Computed values

Bi4O3S3 [#5] by PBE+D3(BJ) => energy of formation -0.78 eV/atom
zircon-type ScAsO4 [I41/amd] by DFT (r2SCAN) (remark: doubtful: it includes the strain energy of another functional's geometry) => energy of formation -2.50 eV/atom
Cr2WMoS8 [#156] by DFT (PBE) (remark: doubtful: it includes the strain energy of another functional's geometry) => energy of formation -0.71 eV/atom
Ba2Hf7O16 [R-3] by DFT (PBEsol) => energy of formation -3.55 eV/atom
cubic zirconium(IV) oxide by DFT (PBE) => energy of formation -3.37 eV/atom; vs expt.: ZrO2 (monoclinic, P21/c): formation enthalpy = -1100.6 kJ/mol (298 K)
Cd3S2Se [#156] by DFT (PBE) => energy of formation -0.64 eV/atom
Sc4In3N7 [#8] by DFT (PBEsol) => energy of formation -1.09 eV/atom
K2CdSe2O6 [#166] by DFT (PBEsol) (remark: doubtful: it includes the strain energy of another functional's geometry) => energy of formation -1.33 eV/atom